## electron-impact ion-pair formation from gas-phase CHF₂CF₂CHF₂ giving CHF₂CF₂CF₂⁺ and H⁻, parent molecule: 1,1,2,2,3,3-hexafluoropropane
r2SCAN-D4//ωB97X-D3(BJ) results
remark: not checked against measurements
thermochemical threshold energy at 0 K: 12.35 eV

## CH₂ on Si-terminated CoSi₂(111) with 16.1 preadsorbed Si atoms per nm², periodic surface cell of 1.12 square nanometres
RPBE//rev-vdW-DF2 results
remark: the same calculation in rev-vdW-DF2 missed its lab check on clean surfaces
formation energy (against CH4(g) and H2(g)): 1.74 eV
change in adsorption energy from the clean surface (positive if weaker): 0.57 eV

## single gas-phase pair of neutral Zr and Au atoms, lowest-energy electronic solution found
scalar-relativistic r2SCAN results
energy of the next electron configuration found above the lowest (0.45 Å apart): 0.52 eV
energy of the next electron configuration found above the lowest (0.5 Å apart): 0.96 eV
energy of the next electron configuration found above the lowest (0.6 Å apart): 0.22 eV
energy of the next electron configuration found above the lowest (0.7 Å apart): 0.23 eV
energy of the next electron configuration found above the lowest (0.9 Å apart): 0.11 eV
energy of the next electron configuration found above the lowest (1 Å apart): 0.14 eV

## single Cu adatom on Mo-substituted Ru(0001) (Mo in 1/4 of the top layer)
PBEsol results
remark: the same calculation in r2SCAN+rVV10 missed its lab check on metal adatoms; the added element's arrangement is assumed
adsorption energy from the free atom (negative if bound): -3.731 eV

## gaseous FeI2(CO)3⁺, doublet, rearranged, cation of: tricarbonyldiiodoiron
B2GP-PLYP-D3(BJ)//ωB97X-D3(BJ) results
remark: the quartet is spin-contaminated, so the true gap may differ much; a ground state's spin is unsure; lacks the spin-orbit correction
electronic energy of the quartet relative to the doublet: 0.08 eV

## W5Si3 [I4/mcm], off-center Cl on Si's site, the 4a Si site
PBEsol + defect scattering theory results
remark: not checked against measurements; spin-orbit coupling would change it
residual resistivity in the dilute limit (averaged over directions): 40.0 μΩ cm per at.%

## bare Mo(110) versus amorphous TiO2 with 4.1 OH per nm², initial uptake of dicarbonyl(methylcyclopentadienyl)(nitrosyl)molybdenum with no inhibitor, precursor at 10 Pa
transition-state theory on optB88-vdW//r2SCAN+rVV10 (no better than guessing on published processes) results
remark: r2SCAN+rVV10 missed its lab check on sticking probabilities; first steps on ideal surfaces, not a film's selectivity; one patch of a glass that a learned potential made; this approach missed its lab check on selectivity; uptake on Mo(110) may be too high
log10 of the uptake rate on Mo(110) over that on TiO2 (150 °C): 6.3
log10 of the uptake rate on Mo(110) over that on TiO2 (250 °C): 5.3
log10 of the uptake rate on Mo(110) over that on TiO2 (350 °C): 4.8

## beta-Ga₂O₃, point defect F(O), O position with three nearest neighbors, two of them octahedral Ga, defect charge +1, 1E20 defects/cc, scattering by mobile carriers not included
HSE06 (partly with r2SCAN force constants) + T-matrix and Boltzmann transport results
remark: the same calculation in r2SCAN missed its lab check on dopants that give free carriers; the longest shear waves are probably too slow
mean phonon-defect scattering rate from the mass change alone (1 THz): 0.00014 ns⁻¹

## WSi₂ [No. 139], shear displacement by [100] across the (011) plane, slip between atomic layers 0.96 Å apart, 3% compression along the plane normal, energies as enthalpies at fixed normal stress
LDA on r2SCAN geometries results
remark: not checked against measurements
unstable stacking fault energy (relaxed only along the normal): 2696 mJ/m²

## the gas-phase reaction HiPr-amd → CH3CH(CH3)NHC(CH3)NH + CH3CHCH2, HiPr-amd: N,N'-diisopropylacetamidine
PBE0-D3(BJ) results
remark: not checked against measurements
reaction enthalpy at 298 K: 82.9 kJ/mol
reaction entropy at 298 K and 1 bar: 182 J/(mol K)

## gas-phase reaction Al(CH3CH(CH2)CH3)2Cp → Al(CH3CH(CH2)CH3)(CH3)Cp + CH3CHCH2
PBE0-D3(BJ) results
remark: a bond opens before this saddle, over an unknown barrier
magnitude of the transition state's imaginary frequency: 446 cm-1
C-C distance in the transition state (breaking bond): 2.152 Å
Al-C distance in the transition state (breaking bond): 2.032 Å
Al-C distance in the transition state (forming bond): 2.161 Å

## gaseous Si(OCH3)2(OSiH3)(CH2CH2CH3)
ωB97X-D3(BJ) results
dipole moment: 1.49 D

## monoclinic ZrO2 [P21/c], Te on O's site, on the O site with 3 Zr neighbours at a mean 2.09 Å, net spin 1 μB at charge +1 and 0 μB at charge 0
DD-r2SCAN results
remark: it has rearranged away from the named sites; one charge is never the lowest (negative U); the host also self-traps holes; such values missed their lab check
vertical emission energy if radiative (hole capture at charge 0): 2.03 eV
vertical photoionization energy (hole release from charge +1): 4.16 eV

## clean GaAs(110), Cl atom (bonded to Ga of the surface) of reacted HCl (split into Cl (on Ga) and H (on As)), adsorbed at an areal density of 0.74/nm²
r2SCAN+rVV10 results
remark: other products may be lower
bond length Cl-Ga (to the surface): 2.22 Å
height above the adsorbate-free surface's top heavy atom: 1.4 Å

## zinc-blende SiGe, Hᵢ–B(Ge) pair, an ordered alloy, charge -1, spin 1/2, about C3v symmetry, nucleus: Si with 1 H at 1.75 Å and 3 Ge at 2.37 Å, with the most spin
DD-PBE0 on HSE06 geometries results
remark: this charge is never the stable one; probably depends on the cell's size; the isotropic part lacks core polarization
isotropic ²⁹Si hyperfine coupling a: -130 MHz
axial ²⁹Si hyperfine coupling b (A∥ = a + 2b): -26.5 MHz

## a-InGaZnO (In:Ga:Zn = 2:3:1), O atom (bonded to 1 In, 1 Ga and 1 Zn at 1.79 to 2.12 Å), defect-free, melt-quenched sample 1
LAK on r2SCAN geometries results
remark: such values missed their lab check; a learned potential made the glass
quadrupole coupling C_Q of ¹⁷O: -5.06 MHz

## gaseous InF2I, name: difluoroiodoindium
B2GP-PLYP-D3(BJ)//ωB97X-D3(BJ) results
remark: not checked against measurements
vertical ionization energy: 10.64 eV
adiabatic ionization energy: 10.14 eV
adiabatic electron affinity: 2.40 eV

## F2 adsorbed on bare C54-TiSi2(001), coverage 0.64 per nm², reacted: split into 2 × F (on Ti), 1 F-F bond opened
optB88-vdW results
remark: the thin slab distorts; the surface is metastable, as it has a lower form
shortest bond from adsorbate F to surface Ti: 1.81 Å

## breaking of the Si-N bond in a cluster model of SiCN, Si(CH₂SiH₃)(OH)₂-NHSiH₃, on reaction with HF₂⁻ in the aqueous phase, 3 additional explicit water molecules, 1 M etchant, associative mechanism
ωB97M-V/SMD//B3LYP-D4 results
remark: this method missed its lab check; the change with temperature is unreliable; ωB97M-V's Si-N barriers are far below those from measured etch rates
Gibbs energy barrier at 80 °C (largest rise from the reactants or any minimum reached first): 75.2 kJ/mol
log10 of the Eyring rate per bond in s⁻¹ (80 °C, 1 mol/L of etchant): 1.7

## a-InGaZnO (In:Ga:Zn = 1:2:1), Ga atom (bonded to 4 O at 1.79 to 1.90 Å) (the lower in coupling of 2 such), defect-free, melt-quenched sample 1
LAK on r2SCAN geometries results
remark: such values missed their lab check; a learned potential made the glass; the sign means little, as η is near 1
quadrupole coupling C_Q of ⁷¹Ga: 17.7 MHz

## polar orthorhombic (Pca21) HfO2 with Y on 12.5% of the cation sites and compensating vacancies on 3.12% of the O sites, stress-free, one quasi-random Hf28Y4O62 cell
HSE06 results
remark: not checked against measurements
lattice constant a: 5.257 Å
lattice constant b: 5.072 Å
lattice constant c: 5.122 Å

## layered hexagonal (held flat) AlN with Ca on 16.7% of the cation sites and Zr on 16.7% of the cation sites, stress-free, one quasi-random Al32Ca8Zr8N48 cell
r2SCAN+rVV10 results
effective coordination number of N: 4.1
mean bond length of N: 2.017 Å

## the gas-phase dissociative ionization e⁻ + TiCl2(NMe2)2 → TiCl(NMe2)2 + Cl⁺ + 2 e⁻
r2SCAN-D4//ωB97X-D3(BJ) results
remark: not checked against measurements
thermochemical threshold energy at 0 K: 17.77 eV

## Zn(C₂H₅)₂F adsorbate on Mo(110)
rev-vdW-DF2 results
remark: a bond is so stretched that an adsorbate may be little more than its pieces; some starts fell apart, so it may be short-lived
shortest bond from adsorbate Zn to surface Mo: 2.66 Å
shortest bond from adsorbate C to surface Mo: 2.62 Å
shortest bond from adsorbate F to surface Mo: 2.00 Å
Zn-C bond length within the adsorbate: 2.02 Å
C-C bond length within the adsorbate: 1.53 Å